Simulation summary

hybrid DFT (HSE06) run on TlLaS2 (Imma, orthorhombic) finished: me* = 0.64 m_e
DFT (PBEsol) run on TaRb3Se4 (I-43m, cubic) finished: me* = 0.88 m_e